Within BEEF-vdW, tetragonal Au₄In₅Sn₃ (I4̄2m, #121) is found to have a density of states within about 0.4 eV of the Fermi level of 0.344 states/eV per atom.
tetragonal CaY₂Pd (P4/mmm, #123) was studied in HSE06, where its density of states within about 0.4 eV of the Fermi level equals 0.743 states/eV per atom.
Within GAM, the Ag(Ni) defect (next to 2 Co, 8 Fe and 2 Ni) in tetragonal Fe₄CoNi₃ (I4/mmm, #139) (on 1 of 12 sublattice sites) is found to have a density of states within about 0.4 eV of the Fermi level of 0.831 states/eV per atom, a spin polarisation near the Fermi level of -67.81 %, a net spin moment of the cell of 58.48 μB and a largest spin moment on one atom of 2.824 μB.
orthorhombic Ni₆TiSi₃Ge (Amm2, #38) was studied in PBEsol, where its density of states within about 0.4 eV of the Fermi level equals 0.551 states/eV per atom and its energy of mixing from Ni6TiGe4 and Ni6TiSi4 in the P-6m2 structure equals -5.808 meV/atom.
Within r²SCAN+rVV10, Rh2NiAl (P4/mmm) is found to have a density of states within about 0.4 eV of the Fermi level of 0.883 states/eV per atom.
A neutral Cr vacancy in 4H-BaCrO3 (P63/mmc) (40-atom cell) was studied in PBEsol (remark: not the ground state), where its density of states within about 0.4 eV of the Fermi level equals 0.424 states/eV per atom, its spin polarisation near the Fermi level equals 84.39 %, its net spin moment of the cell equals 9.998 μB and its largest spin moment on one atom equals 1.599 μB.
Within HSE06, the neutral V(Al) defect (14-fold site) in monoclinic CaNi₄Al₈ (C2/m, #12) (26-atom host supercell) is found to have a density of states within about 0.4 eV of the Fermi level of 0.280 states/eV per atom.
The neutral Au(Ga) defect (site 1 of 2) in tetragonal Sc₄AuGa₃ (P4/mmm, #123) (32-atom host supercell) was studied in OFR2, where its density of states within about 0.4 eV of the Fermi level equals 0.650 states/eV per atom.
Within HSE03, Y3ScAl4 (Im-3m) is found to have a density of states within about 0.4 eV of the Fermi level of 0.357 states/eV per atom.
Within MS0, the Pb(Al) defect (site 3 of 4) in trigonal GaAl₂N₂P (P3m1, #156) (on 1 of 16 sublattice sites) is found to have a density of states within about 0.4 eV of the Fermi level of 0.078 states/eV per atom.
Within HISS, S substituting for O in MgLa2YO (P4/mmm) (1 in 6) is found to have a density of states within about 0.4 eV of the Fermi level of 0.714 states/eV per atom.
Within PBEsol, monoclinic Ga₅N₂P₂Sb (Cm, #8) is found to have a density of states within about 0.4 eV of the Fermi level of 0.168 states/eV per atom.